Relaxed structures from a DFT study of interstitial O next to interstitial O in Y2O3 (Ia-3)

They can include metastable forms, forms that only their symmetry keeps from distorting, and reference structures, such as a clean host or a free molecule. Many lattices were held, and may come from another functional. Learned potentials proposed many of the starting structures, and made any amorphous part.

A supercell with the defect (50 O and 32 Y atoms, charge -2), relaxed in r2SCAN:
82
Lattice="0 10.6089 0 0 0 -10.6089 -10.6089 0 0" pbc="T T T"
Y -7.963 2.99 -10.607
Y -5.294 5.276 -10.598
Y -10.474 5.443 -10.605
Y -2.648 7.58 -10.598
Y -0.01 10.589 -10.594
Y -2.719 2.177 -10.531
O -6.809 1.37 -9.564
O -3.828 3.861 -9.547
O -9.035 6.71 -9.527
O -1.492 9.207 -9.538
O -1.039 1.387 -9.153
O -9.51 3.846 -9.213
O -4.267 6.784 -9.244
O -6.353 9.108 -9.23
O -3.963 0.977 -9.06
O -6.669 4.237 -9.089
O -1.322 6.364 -9.131
O -9.222 9.563 -9.106
Y -5.308 2.661 -8.26
Y -10.598 7.975 -8.257
Y -2.962 5.273 -7.996
Y -7.625 0.01 -7.949
Y -8.235 5.306 -7.919
Y -2.302 10.55 -7.894
Y -10.6 2.645 -7.638
Y -5.285 7.95 -7.629
O -9.242 1.04 -6.772
O -1.341 4.241 -6.834
O -6.633 6.38 -6.763
O -3.95 9.555 -6.75
O -6.395 1.536 -6.677
O -4.229 3.839 -6.67
O -9.521 6.791 -6.701
O -1.021 9.115 -6.659
O -3.739 6.7 -6.549
O -9.075 3.916 -6.368
O -6.813 9.259 -6.364
O -1.495 1.37 -6.331
Y -5.32 0.046 -5.31
Y -0.039 0.001 -5.278
Y -7.965 2.336 -5.272
Y -2.642 2.997 -5.306
Y -10.562 5.293 -5.318
Y -7.962 7.638 -5.311
Y -5.142 5.476 -5.166
Y -2.786 8.217 -5.178
O -1.278 6.758 -4.402
O -3.807 1.397 -4.282
O -6.768 3.955 -4.251
O -9.123 9.26 -4.253
O -1.019 3.854 -3.969
O -9.606 1.522 -3.888
O -6.525 6.843 -3.902
O -3.883 6.799 -3.898
O -4.382 9.345 -3.874
O -6.719 1.071 -3.807
O -3.906 4.114 -3.801
O -9.226 6.342 -3.811
O -1.411 9.561 -3.778
Y -5.305 2.649 -2.991
Y -10.585 7.957 -3.027
Y -2.457 5.533 -2.88
Y -3.031 0.017 -2.653
Y -7.617 5.307 -2.669
Y -8.304 0.011 -2.635
Y -5.177 7.843 -2.419
Y -0.076 2.677 -2.277
O -1.39 0.99 -1.457
O -9.249 4.28 -1.52
O -6.689 9.571 -1.5
O -4.318 1.441 -1.364
O -6.368 3.788 -1.365
O -1.991 3.777 -1.407
O -1.039 6.767 -1.424
O -9.556 9.098 -1.364
O -3.89 6.275 -1.317
O -9.132 1.379 -1.024
O -6.782 6.658 -1.039
O -3.786 9.2 -1.036
O -1.059 3.59 -0.268
Y -7.906 8.306 -0.028
Y -5.325 10.558 -0.018

A supercell with the defect (50 O and 32 Y atoms, charge -2), relaxed in HSE06:
82
Lattice="0 10.6089 0 0 0 -10.6089 -10.6089 0 0" pbc="T T T"
Y -7.962 2.993 -10.606
Y -5.294 5.281 -10.598
Y -10.471 5.442 -10.595
Y -2.647 7.58 -10.598
Y -0.006 10.591 -10.593
Y -2.717 2.179 -10.532
O -6.806 1.371 -9.561
O -3.836 3.863 -9.546
O -9.035 6.71 -9.527
O -1.484 9.209 -9.539
O -1.038 1.387 -9.152
O -9.511 3.847 -9.211
O -4.263 6.784 -9.244
O -6.35 9.111 -9.23
O -3.956 0.986 -9.061
O -6.672 4.24 -9.091
O -1.322 6.37 -9.128
O -9.217 9.564 -9.106
Y -5.307 2.663 -8.265
Y -10.596 7.978 -8.26
Y -2.966 5.273 -7.994
Y -7.618 0.01 -7.947
Y -8.239 5.306 -7.917
Y -2.295 10.552 -7.894
Y -10.598 2.645 -7.63
Y -5.283 7.949 -7.626
O -9.236 1.043 -6.769
O -1.343 4.239 -6.834
O -6.638 6.385 -6.764
O -6.387 1.532 -6.676
O -4.225 3.836 -6.674
O -9.523 6.789 -6.699
O -1.014 9.126 -6.667
O -3.945 9.552 -6.75
O -3.744 6.698 -6.551
O -9.076 3.917 -6.364
O -6.808 9.258 -6.361
O -1.488 1.369 -6.33
Y -5.314 0.043 -5.307
Y -7.959 2.333 -5.272
Y -2.644 2.997 -5.307
Y -10.566 5.293 -5.315
Y -7.963 7.634 -5.311
Y -0.035 10.607 -5.278
Y -5.144 5.476 -5.167
Y -2.789 8.21 -5.174
O -1.283 6.753 -4.393
O -3.806 1.396 -4.276
O -6.768 3.95 -4.241
O -9.125 9.256 -4.249
O -1.024 3.854 -3.973
O -9.598 1.52 -3.887
O -6.529 6.839 -3.904
O -3.89 6.795 -3.905
O -4.368 9.343 -3.876
O -6.715 1.069 -3.809
O -3.912 4.114 -3.812
O -9.228 6.341 -3.813
O -1.407 9.556 -3.779
Y -5.302 2.648 -2.991
Y -10.587 7.953 -3.026
Y -2.469 5.532 -2.881
Y -3.028 0.015 -2.651
Y -7.617 5.307 -2.669
Y -8.305 0.01 -2.634
Y -5.171 7.84 -2.427
Y -0.076 2.677 -2.279
O -1.384 0.992 -1.452
O -9.248 4.278 -1.513
O -6.694 9.58 -1.488
O -4.309 1.433 -1.363
O -6.365 3.79 -1.363
O -2.022 3.752 -1.428
O -1.042 6.757 -1.42
O -9.554 9.098 -1.363
O -3.894 6.288 -1.317
O -9.132 1.381 -1.028
O -6.78 6.659 -1.043
O -3.786 9.2 -1.04
O -1.099 3.626 -0.314
Y -7.902 8.311 -0.027
Y -5.322 10.558 -0.018

A supercell with the defect (50 O and 32 Y atoms, charge -2), relaxed in PBEsol:
82
Lattice="0 10.6089 0 0 0 -10.6089 -10.6089 0 0" pbc="T T T"
Y -7.963 2.997 -10.606
Y -5.295 5.281 -10.598
Y -10.475 5.445 -10.6
Y -2.648 7.579 -10.597
Y -0.007 10.593 -10.593
Y -2.717 2.177 -10.532
O -6.803 1.374 -9.561
O -3.836 3.864 -9.547
O -9.039 6.71 -9.524
O -1.481 9.208 -9.536
O -1.039 1.387 -9.152
O -9.511 3.85 -9.212
O -4.263 6.78 -9.242
O -6.353 9.116 -9.23
O -3.958 0.985 -9.065
O -6.673 4.237 -9.095
O -1.324 6.37 -9.132
O -9.217 9.562 -9.112
Y -5.308 2.661 -8.268
Y -10.595 7.977 -8.263
Y -2.97 5.273 -7.992
Y -7.617 0.01 -7.949
Y -8.243 5.305 -7.918
Y -2.293 10.551 -7.894
Y -10.6 2.644 -7.629
Y -5.287 7.95 -7.624
O -9.238 1.043 -6.768
O -1.344 4.238 -6.829
O -6.638 6.385 -6.761
O -6.394 1.528 -6.679
O -4.225 3.84 -6.674
O -9.521 6.784 -6.7
O -1.015 9.124 -6.666
O -3.945 9.549 -6.747
O -3.752 6.699 -6.545
O -9.082 3.914 -6.368
O -6.806 9.255 -6.366
O -1.486 1.37 -6.332
Y -5.317 0.042 -5.31
Y -7.964 2.328 -5.273
Y -2.644 2.999 -5.308
Y -10.566 5.291 -5.315
Y -7.963 7.63 -5.312
Y -0.037 10.607 -5.278
Y -5.142 5.477 -5.164
Y -2.79 8.215 -5.173
O -1.282 6.756 -4.391
O -3.815 1.396 -4.279
O -6.767 3.95 -4.242
O -9.127 9.255 -4.249
O -1.029 3.858 -3.97
O -9.6 1.516 -3.886
O -6.524 6.832 -3.903
O -3.886 6.794 -3.9
O -4.37 9.339 -3.875
O -6.717 1.069 -3.814
O -3.909 4.113 -3.811
O -9.226 6.342 -3.817
O -1.412 9.556 -3.786
Y -5.307 2.648 -2.997
Y -10.586 7.956 -3.03
Y -2.46 5.533 -2.882
Y -3.034 0.016 -2.652
Y -7.614 5.305 -2.668
Y -8.31 0.012 -2.635
Y -5.171 7.837 -2.419
Y -0.075 2.677 -2.271
O -1.389 0.991 -1.452
O -9.248 4.281 -1.512
O -6.695 9.579 -1.489
O -4.311 1.438 -1.368
O -6.369 3.796 -1.365
O -1.985 3.77 -1.413
O -1.044 6.764 -1.421
O -9.553 9.105 -1.365
O -3.891 6.286 -1.318
O -9.136 1.383 -1.027
O -6.774 6.663 -1.045
O -3.793 9.199 -1.04
O -1.062 3.594 -0.274
Y -7.904 8.314 -0.028
Y -5.325 10.561 -0.02

A supercell with the defect (50 O and 32 Y atoms, charge -2), relaxed in RPBE:
82
Lattice="0 10.6089 0 0 0 -10.6089 -10.6089 0 0" pbc="T T T"
Y -5.293 5.274 -10.599
Y -2.646 7.58 -10.597
Y -0.007 10.587 -10.594
Y -2.722 2.17 -10.526
O -6.816 1.367 -9.568
O -3.829 3.86 -9.548
O -9.019 6.709 -9.525
O -1.495 9.21 -9.541
O -1.032 1.395 -9.156
O -9.516 3.84 -9.219
O -4.271 6.791 -9.249
O -6.348 9.102 -9.231
O -6.668 4.24 -9.084
O -1.313 6.363 -9.123
O -9.222 9.567 -9.097
O -3.966 0.972 -9.047
Y -5.309 2.662 -8.258
Y -10.596 7.977 -8.253
Y -2.957 5.269 -8.001
Y -7.625 0.011 -7.947
Y -8.231 5.305 -7.917
Y -2.298 10.551 -7.893
Y -10.595 2.645 -7.639
Y -5.282 7.949 -7.63
O -9.243 1.036 -6.776
O -1.336 4.244 -6.843
O -6.626 6.375 -6.769
O -3.949 9.56 -6.757
O -6.393 1.544 -6.672
O -4.234 3.833 -6.668
O -9.52 6.796 -6.697
O -1.015 9.111 -6.655
O -3.724 6.7 -6.555
O -9.065 3.918 -6.366
O -6.816 9.261 -6.359
O -1.498 1.367 -6.327
Y -5.318 0.049 -5.311
Y -0.038 0.003 -5.275
Y -7.965 2.337 -5.268
Y -2.64 2.998 -5.308
Y -10.558 5.291 -5.319
Y -7.962 7.641 -5.313
Y -5.142 5.474 -5.17
Y -2.785 8.223 -5.182
O -1.277 6.761 -4.415
O -3.797 1.394 -4.287
O -6.77 3.958 -4.257
O -9.114 9.264 -4.256
O -1.013 3.85 -3.975
O -9.609 1.53 -3.887
O -6.527 6.85 -3.901
O -3.886 6.801 -3.904
O -4.389 9.344 -3.871
O -6.715 1.068 -3.799
O -3.906 4.114 -3.799
O -9.23 6.334 -3.803
O -1.408 9.566 -3.772
Y -5.302 2.649 -2.989
Y -10.583 7.958 -3.028
Y -2.456 5.54 -2.887
Y -3.031 0.017 -2.651
Y -7.616 5.304 -2.67
Y -8.302 0.011 -2.633
Y -5.179 7.844 -2.414
Y -0.084 2.677 -2.279
O -1.383 0.979 -1.461
O -9.253 4.28 -1.529
O -6.687 9.575 -1.504
O -4.324 1.443 -1.36
O -6.363 3.781 -1.364
O -2.053 3.75 -1.433
O -1.035 6.768 -1.424
O -9.559 9.086 -1.359
O -3.891 6.275 -1.322
O -9.126 1.374 -1.02
O -6.788 6.654 -1.034
O -3.78 9.203 -1.028
O -1.099 3.628 -0.287
Y -7.963 2.988 0.001
Y -10.461 5.454 0
Y -7.902 8.307 -0.027
Y -5.326 10.557 -0.016
